First-principles data

the splitting of surface-bound Mo(N(CH3)2)4 into the adsorbates Mo(CH3NCH2)(N(CH3)2)3 and H on the (321) face of molybdenum carrying 10.8 preadsorbed oxygen atoms per nm² (periodic surface cell of 1.67 square nanometres) was studied in harmonic transition-state theory on r²SCAN+rVV10//rev-vdW-DF2 (remark: the same calculation in rev-vdW-DF2 missed its lab check on clean surfaces' barriers; the layer rearranges into a higher form than its reference, and a lower one may exist; may be too fast, as any rise to the separated fragments isn't counted), where its log10 of the forward rate constant in s⁻¹ (200 °C) equals 8.5, its log10 of the forward rate constant in s⁻¹ (300 °C) equals 9.2, its log10 of the forward rate constant in s⁻¹ (400 °C) equals 9.8 and its log10 of the reaction probability per collision from the gas (300 °C, if the layer doesn't block it) equals 0.0.
Within r²SCAN ΔSCF on r²SCAN+rVV10 geometries, a C atom (bonded to 3 H and C; one of 6 alike) of intact adsorbed SiH2(NHtBu)2 on hydroxylated monoclinic ZrO2 (-111) facet with 4.5 μ-OH groups per nm² (surface coverage 0.75 nm⁻²) (remark: its lab check passed, but had no case like this; a bond of the surface opens) is found to have a core-level C 1s binding energy (from the vacuum level of the adsorbate-free surface, calibrated to one measured line) of 289.33 eV.
A free-standing 0.85 nm diameter [2-1-10] nanowire of Al3Ir (P63/mmc) (16 atoms per repeat, as Al12Ir4) was studied in RPBE on rescaled r²SCAN geometries (remark: not checked against measurements; partly reconstructed from the ideal cut), where its excess energy over the bulk crystal (0 K) equals 0.606 eV/atom and its excess energy per nominal surface area (0 K) equals 1.33 J/m².
The reaction O-H* + BCl3 + NMe3 → O-BCl2* + NMe3·HCl (first ligand exchange) on α-cristobalite SiO2(101) with 4.9 single silanols per nm² (1.63 nm² cell) was studied in HSE06-D3(BJ)//r²SCAN+rVV10 (remark: not checked against measurements), where its co-adsorption energy of both molecules before reaction (negative if bound) equals -2.14 eV and its reaction energy (from the separated reactants to the separated products, at the best site found) equals -1.42 eV.
Within r²SCAN, I in an interstitial position (I_{i}) in tetragonal TiAlN2 (I41/amd) (alternative low-energy site, I replacing and ejecting N, neighbours 3 Al + 3 Ti + 11 N, displaced N host atoms, 0.10 Å from closest ideal N position) (remark: rough, from a coarse k-mesh) is found to have a relaxation volume of 34.6 Å³.
Within HISS, a Ga DB (N_3 back-bonds) with added H, Si3N4 on polar Al0.25Ga0.75N, near-interface (Al0.25Ga0.75N side of interface 1 with Si3N4 (Al0.25Ga0.75N(0001), metal polarity), distance 0.6 Å) (remark: one site in one model; a lower structure may be missing; not checked against measurements) is found to have a binding energy (positive if bound) relative to a free H atom (Fermi level at mid-gap of Al0.25Ga0.75N) of 2.50 eV.
Within DD-PBE0 on HSE06 geometries, La on Hf's site next to a vacancy of O in HfZrO4 (Pc) (polar orthorhombic phase, Hf and Zr in alternate (001) planes, charge -2, spin 1/2, on the O site with 2 Hf and 1 Zr at a mean 2.11 Å, about C1 symmetry, nucleus: Zr with 7 O at 2.00 to 2.29 Å, with the most spin) (remark: hardly checked against measurements for such a metal; the orbital term is left out, and may be large; the isotropic part lacks core polarization) is found to have an axial ⁹¹Zr hyperfine coupling b (A∥ = a + 2b) of -10.4 MHz.
The reaction Mg* + 2 F* + 2 Htfac(g) → Mg vacancy + Mg(tfac)2(g) + 2 HF(g) (tfac = trifluoroacetylacetonate) at a top Mg atom (originally bonded to 5 F) on MgF2(110) (1.58 nm² cell) was studied in rev-vdW-DF2//r²SCAN+rVV10 (remark: r2SCAN+rVV10 missed its lab check on which materials etch), where its overall reaction energy per atom removed equals 3.98 eV.
Within r²SCAN, a substitutional Pt impurity at the Al site (Pt_{Al}) in sapphire (aluminum oxide) (charge state -3, Pt relaxed off-center) is found to have an on-site force constant of Pt (softest direction) of 9.9 eV/Å², an on-site force constant of Pt (intermediate direction) of 16.4 eV/Å² and an on-site force constant of Pt (stiffest direction) of 38.5 eV/Å².
Within r²SCAN, the Si-Si pair (Si_{Y}–Si_{Y}) in bixbyite yttria (charge +2, C1 symmetry, local vibrational mode: the 8th highest of 8) (remark: its lab check passed, but had no case like this) is found to have a harmonic wavenumber of 731 cm-1 and a harmonic wavenumber (³⁰Si in place of ²⁸Si at both of the defect's Si) of 726 cm-1.
Within transition-state theory on HSE06-D3(BJ)//r²SCAN+rVV10, the etch step (*Ge)2(*GeH)Si(OH) + H2O(g) + H2O(g) → (*Ge)(*GeH)Si(OH)2 + *GeH + H2O(g) (H2O breaking the Si-Ge back bond, with a second H2O as the proton's relay) on dimer-reconstructed (100) face of Si0.5Ge0.5 with OH bound to each dimer's silicon atom and H to its germanium partner, alternating sides along the row (Si site with initial bond lengths Si-O 1.66 Å and Si-Ge 2.39, 2.39, 2.46 Å, breaking the 2.39 Å bond, 1.22 nm² cell) (remark: r2SCAN+rVV10 missed its lab check on barriers; one random arrangement of the alloy) is found to have a log10 of the rate constant of crossing the barrier in s⁻¹ (from the adsorbed state, 25 °C) of -15.9, a log10 of the rate constant of crossing the barrier in s⁻¹ (from the adsorbed state, 250 °C) of -4.3 and a log10 of the rate constant of crossing the barrier in s⁻¹ (from the adsorbed state, 600 °C) of 1.9.
Within HSE06 on r²SCAN geometries, an excess W atom in non-crystalline SiO2 (charge +1, Fermi level at the gap centre, ⟨lowest-energy site⟩ averaged over the simulation cells) (remark: not checked against measurements; a learned potential made the glass) is found to have a solution energy (against a free W atom) of -2.20 eV.
An added Si atom (bonded to 4 O at 1.62 to 1.66 Å; 3.2 Å into the orthorhombic Hf0.5Zr0.5O2 from the electrode's outer plane that the polarization points away from) at Si on Zr's site (3.2 Å into the orthorhombic Hf0.5Zr0.5O2 from the electrode's outer plane that the polarization points away from) in a stack of orthorhombic-phase Hf0.5Zr0.5O2 with TiN(111) top and bottom electrodes and 5.6 O atoms added per nm² was studied in LAK ΔSCF on r²SCAN geometries (remark: atoms' shifts narrowly missed their lab check; one small model of the interface; the oxide has a head-to-head domain wall; the oxide's binding energies are probably too high), where its core-level Si 2p binding energy (from the Fermi level, calibrated to one measured line) equals 103.59 eV.
A Ga atom (bonded to 5 O; 3.75 Å from the defect) at an O vacancy with one H 2.3 Å away (charge -1; as H on metal; the missing O was bonded to 2 In and 2 Zn; the metals nearest to the vacant site are Zn at 1.6 Å, In at 1.8 Å, Zn at 1.9 Å, In at 2.3 Å and Ga at 3.4 Å) in InGaZnO4 quenched into the amorphous state at 270 K ps⁻¹ was studied in r²SCAN (remark: not checked against measurements; a learned potential made the glass; it may ionize in a larger cell; metals trap two of the electrons, and in HSE06 such forms are almost never as stable as charge +1; without the cell's charged background, about 0.2 eV higher per unit of positive charge; with the core hole its sign may differ), where its initial-state Ga 1s binding-energy shift (relative to its element's mean in the defect-free film) equals -0.26 eV and its initial-state Ga 1s binding-energy shift (relative to the same atom without the defect) equals -0.02 eV.
Within PBEsol on HSE06 geometries, the W-Si pair (W_{Hf}–Si_{Hf}) in monoclinic hafnia (P21/c) (charge +1, spin 1/2, about C1 symmetry, nucleus: Hf with 7 O at 2.07 to 2.24 Å, 3.47 Å from the atom with the most spin) (remark: hardly checked against measurements for such a metal; the isotropic part lacks core polarization) is found to have an isotropic ¹⁷⁷Hf hyperfine coupling a of 8.26 MHz and an axial ¹⁷⁷Hf hyperfine coupling b (A∥ = a + 2b) of 0.56 MHz.
Within ωB97X-D3(BJ), the saddle point for the gas-phase Ti(CH3)Cl3 + Al(C2H5)3 → Ti(C2H5)Cl3 + Al(C2H5)2(CH3) ligand-exchange reaction (reaction step 1 of 2 on the singlet potential energy surface) is found to have a Ti-C distance (bond that the reaction breaks) of 2.06 Å, a Ti-C Mayer bond order (bond that the reaction breaks) of 1.12, a Al-C distance (bond that the reaction breaks) of 1.97 Å, a Al-C Mayer bond order (bond that the reaction breaks) of 0.98, a Ti-C distance (bond that the reaction forms) of 3.09 Å and a Ti-C Mayer bond order (bond that the reaction forms) of 0.12.
Within harmonic transition-state theory on rev-vdW-DF2, the dissociation of adsorbed SiF3 into adsorbed SiF2 and F on Ir(100) (remark: this method missed its lab check on barriers) is found to have a log10 of the forward rate constant in s⁻¹ (200 °C) of -0.3, a log10 of the forward rate constant in s⁻¹ (300 °C) of 2.0, a log10 of the forward rate constant in s⁻¹ (400 °C) of 3.6 and a log10 of the backward rate constant in s⁻¹ (300 °C, per site at unit coverages) of 8.5.
Substitutional Mg on the Si site at a perfect 60° dislocation in cubic silicon (Si) (Fd-3m) (Burgers vector 1/2⟨110⟩, line along ⟨110⟩, glide plane (111), core structure: glide set, with a 5/7 ring and its core atoms paired along the line, one defect per 15.4 Å of line) was studied in r²SCAN, where its distance from Mg to its nearest atom (in the bulk, charge -1) equals 2.51 Å, its Löwdin charge of Mg (in the bulk, charge -1) equals 1.37 e and its Hirshfeld moment of Mg (in the bulk, charge -1) equals 0.10 μB.
Within DD-r²SCAN, the Ti-C pair (Ti_{Si}–C_{Si}) in β-silicon nitride (P63/m) (ground-state configuration in each charge state) (remark: its two charges lie on unlike sites or axes; not checked against measurements) is found to have a transition level above valence band (+1/0) of 1.36 eV, a pressure coefficient of the transition level's height above the valence band (+1/0) of -41 meV/GPa and a pressure coefficient of the transition level's depth below the conduction band (+1/0) of 55 meV/GPa.
The reaction O-SnMe(NMe2)2* + H2O → O-SnMe(NMe2)(OH)* + HNMe2 (co-reactant's ligand exchange; following O-H* + SnMe(NMe2)3 → O-SnMe(NMe2)2* + HNMe2; the grafted Sn is bonded to one O and one OH of the surface) on β-Ga2O3(010), hydroxylated, terminal OH 5.8 nm⁻², bridging OH 5.8 nm⁻² (1.37 nm² simulation cell) was studied in ωB97M-V//r²SCAN+rVV10 (remark: not checked against measurements), where its adsorption energy before reaction (negative if bound) equals -0.79 eV, its reaction energy (from the separated reactants to the separated products) equals -0.78 eV, its reaction energy (from the separated reactants to the separated products, at the best site found) equals -0.95 eV and its reaction energy (from the separated reactants to the adsorbed products, before desorption) equals -0.54 eV.
Dissolved Sb in IrSi (Pnma) (rich limits set by the pure elements or spontaneous vacancies, ignoring other compounds) was studied in PBEsol on r²SCAN geometries (remark: the same calculation in r2SCAN missed its lab check; this route is in doubt), where its equilibrium activation energy of diffusion by Si vacancies, from its most stable site (Ir-rich) equals 3.28 eV and its equilibrium activation energy of diffusion by Si vacancies, from its most stable site (Si-rich) equals 4.74 eV.
germanium-doped wurtzite Zn0.67Mg0.33O (4.17% of the cation sites) with 4.17% compensating cation vacancies (zero stress, one Zn28Mg16Ge2O48 SQS supercell, coherent switching path through the planar layered-hexagonal structure) was studied in r²SCAN+rVV10 (remark: this method missed its lab check; real films switch at far lower fields), where its intrinsic coercive field from the path's steepest slope (forward) equals 7.8 MV/cm and its intrinsic coercive field from the path's steepest slope (backward) equals 7.6 MV/cm.
Within rev-vdW-DF2, Ni(CH2CCH2) on Ni-terminated δ-Ni2Si(100) (b < a < c setting) with 8.6 SiCl nm⁻² preadsorbed (periodic surface cell of 1.05 square nanometres) (remark: the layer has a lower arrangement that the search missed) is found to have a net Bader charge on the adsorbate of 0.44 e, a work function change on adsorption of -0.42 eV and a highest harmonic wavenumber of the adsorbate of 3107 cm-1.
Within rev-vdW-DF2//r²SCAN+rVV10, the reaction AsH2C(CH3)3(g) + CH3* → AsHC(CH3)3* + CH4(g) (exchange with a surface group; the molecule's H atom bonds to the surface group's C atom, and the rest of the molecule stays on the surface) at a surface Ga atom at the trench's edge on otherwise clean GaAs(001)-β2(2×4) (a neighbouring As bears H, 2.55 nm² cell) (remark: not checked against measurements) is found to have an adsorption energy before reaction (negative if bound) of -0.85 eV, a reaction energy (from the separated reactants to the separated products) of -0.42 eV, a reaction energy (from the separated reactants to the adsorbed products, before desorption) of -0.62 eV and a desorption energy of the gaseous product of 0.19 eV.
Within DD-r²SCAN, interstitial P (P_{i}) in zinc-blende indium(III) phosphide (total spin moment of 0 μB in the +1 charge state and 1 μB in the 0 charge state) (remark: a lower electronic state was found; other motions may carry the capture; one vibration describes it poorly; from an extrapolated curve; such barriers missed their lab check, and real ones can be far lower) is found to have a Marcus capture barrier (hole capture at charge 0) of 0.00 eV.
Within r²SCAN+rVV10, a lone Cl ad-atom directly on RuAl(110), with no layer in between (remark: this method missed its lab check on barriers; the program warned about an electronic state; the slab's magnetism may be an artefact) is found to have a hopping diffusion barrier in the easiest direction of 0.262 eV.
An O atom (bonded to 3 Ga at 1.85 to 1.87 Å) in amorphous In-Ga-Zn oxide (In:Ga:Zn = 1:4:1) (defect-free, quenched sample 3) was studied in HSE06 on r²SCAN geometries (remark: such values missed their lab check; a learned potential made the glass), where its quadrupole coupling C_Q of ¹⁷O equals 5.49 MHz.
A N-vacancy complex (V_{Ge}–N_{Ge}) in germanium-I (ground-state configuration in each charge state) was studied in DD-r²SCAN, where its relaxation volume (charge -2, Fermi level at the valence band top) equals -33.4 Å³, its relaxation volume (charge -2, Fermi level at the conduction band bottom) equals -48.9 Å³, its slope of the formation energy with tensile biaxial strain in the (001) plane (charge -2, Fermi level at the valence band top, minimum over orientations) equals 177 meV/%, its slope of the formation energy with tensile biaxial strain in the (001) plane (charge -2, Fermi level at the valence band top, maximum over orientations) equals 247 meV/%, its slope of the formation energy with tensile strain under uniaxial stress along [110] (charge -2, Fermi level at the valence band top, minimum over orientations) equals 37 meV/% and its slope of the formation energy with tensile strain under uniaxial stress along [110] (charge -2, Fermi level at the valence band top, maximum over orientations) equals 205 meV/%.
Within r²SCAN, an O atom (bonded to 2 Ga; 3.11 Å from the defect) at interstitial H (charge -1; as a hydroxyl; nearest metals Ga at 2.6 Å, In at 2.7 Å, Ga at 2.8 Å, Ga at 3.1 Å and Ga at 3.2 Å) in amorphous In-Ga-O with In:Ga = 1:5 (remark: not checked against measurements; a learned potential made the glass; metals trap two of the electrons, and in HSE06 such forms are almost never as stable as charge +1; includes a lasting rearrangement of the glass; without the cell's charged background, about 0.2 eV higher per unit of positive charge; with the core hole its sign may differ) is found to have an initial-state O 1s binding-energy shift (relative to its element's mean in the defect-free film) of -0.74 eV and an initial-state O 1s binding-energy shift (relative to the same atom without the defect) of -0.26 eV.
Within r²SCAN, an In atom (bonded to 4 O; to 5 O without the defect; 2.39 Å from the defect) at an O vacancy with one H 2.9 Å away (charge -1; as H on metal; the missing O was bonded to 2 In and 2 Ga; the metals nearest to the vacant site are Zn at 0.9 Å, In at 2.2 Å, In at 2.4 Å, Ga at 2.6 Å and Zn at 3.4 Å) in amorphous 2:3:1 indium-gallium-zinc oxide (remark: such values missed their lab check, which had only other elements; a learned potential made the glass; metals trap two of the electrons, and in HSE06 such forms are almost never as stable as charge +1) is found to have a quadrupole coupling C_Q of ¹¹⁵In of -125 MHz and a field-gradient asymmetry η of 0.86.
gaseous RhCp(cod) (name: (1,5-cyclooctadiene)(cyclopentadienyl)rhodium) was studied in binary-encounter-Bethe (BEB) theory on G0W0 levels//ωB97X-D3(BJ) (remark: not checked against measurements), where its electron-impact ionization rate coefficient (Maxwellian electrons, kT = 2 eV) equals 2.4e-15 m³/s, its electron-impact ionization rate coefficient (Maxwellian electrons, kT = 3 eV) equals 1.4e-14 m³/s, its electron-impact ionization rate coefficient (Maxwellian electrons, kT = 5 eV) equals 7.3e-14 m³/s and its electron-impact ionization rate coefficient (Maxwellian electrons, kT = 10 eV) equals 3.3e-13 m³/s.
a defect complex of an O vacancy and 2 N substituted for 2 adjoining O in the vicinity of the a-SiO2–a-InGaZnO4 interface (structural model 2) (z = 6.6 Å into amorphous InGaZnO4, with z = 0 at interface 1) was studied in HSE (remark: one site in one model; involves a charge at which two N have bonded as N2 or its anion; this method missed its lab check), where its isotropic N-14 hyperfine coupling of the atom with the most spin (charge state +5) equals 8.8 MHz.